Calculated properties

Task: estimate the DFT (r2SCAN) result for BaSnP (1 1 1) in P4/nmm, #129.
Answer: workfunction 3.11 eV

Q: What does DFT (r2SCAN) give for Ho₂CdGe₂ (2 1 0) in P4/mbm, #127?
A: The workfunction is 4.14 eV.

Task: estimate the DFT (r2SCAN) result for CeRuB₂ (1 1 1) in Pnma, #62.
Answer: workfunction 3.27 eV

Task: estimate the DFT (r2SCAN) result for B2 ZrPd (2 1 1).
Answer: workfunction 3.53 eV

Q: What does DFT (r2SCAN) give for MgRh₂Si (3 3 1) in Fm3̄m, #225?
A: The workfunction is 4.12 eV.

Task: estimate the DFT (r2SCAN) result for La₂Sc₂O₅ (0 3 1) in Imma, #74.
Answer: workfunction 2.94 eV

Q: What does DFT (r2SCAN) give for the (001) surface of TiPdSi in Pnma?
A: The workfunction is 4.24 eV.

Q: What does DFT (r2SCAN) give for the (010) surface of Ta3B4 in Immm?
A: The workfunction is 4.14 eV.

Task: estimate the r2SCAN+rVV10 result for Ba₃Sn₂ (2 0 1) in P4/mbm, #127.
Answer: workfunction 2.80 eV

Task: estimate the DFT (r2SCAN) result for the (10-10) surface of hexagonal Sc3In in P63/mmc.
Answer: workfunction 3.87 eV

Task: estimate the DFT (r2SCAN) result for Li₂Cu₃Zn (101̄1) in R3̄m, #166.
Answer: workfunction 3.39 eV

Task: estimate the r2SCAN+rVV10 result for the (211) surface of PaScTc2 in Fm-3m.
Answer: workfunction 3.38 eV

Task: estimate the DFT (r2SCAN) result for Nb₅ZnSb₂ (1 1 0) in I4/mcm, #140.
Answer: workfunction 4.30 eV

Q: What does DFT (r2SCAN) give for PrIr₂Zn₄ (1 1 0) in P4₂/mnm, #136?
A: The workfunction is 4.25 eV.

Task: estimate the r2SCAN+rVV10 result for PbInTe₂ (101̄7) in R3̄m, #166.
Answer: workfunction 4.36 eV

Q: What does DFT (r2SCAN) give for MgZr₅N₆ (1 3 1) in C2/m, #12?
A: The workfunction is 2.09 eV.

Q: What does DFT (r2SCAN) give for RaSrAuSi₃ (1 1 3) in Fmmm, #69?
A: The workfunction is 3.17 eV.

Q: What does DFT (r2SCAN) give for TiCoB₃ (1 1 1) in Cmcm, #63 (nonmagnetic calculation)?
A: The workfunction is 4.61 eV.

Q: What does DFT (PBEsol) give for ScC (1 1 1) in Pnma, #62?
A: The workfunction is 3.00 eV.

Q: What does DFT (r2SCAN) give for the (10-12) surface of InHf4N3 in P63/mmc?
A: The workfunction is 3.25 eV.

Q: What does r2SCAN+rVV10 give for the (001) surface of Ag4Zn3Al2 in P-1?
A: The workfunction is 4.58 eV.

Task: estimate the DFT (PBEsol) result for LiMgPdSb (1 1 0) in F4̄3m, #216.
Answer: workfunction 2.98 eV

Task: estimate the DFT (PBEsol) result for Sr₂CuGeSi₂ (0 1 1) in Fmmm, #69.
Answer: workfunction 2.48 eV

Q: What does r2SCAN+rVV10 give for the (111) surface of SrPtSi2 in Cmcm?
A: The workfunction is 3.85 eV.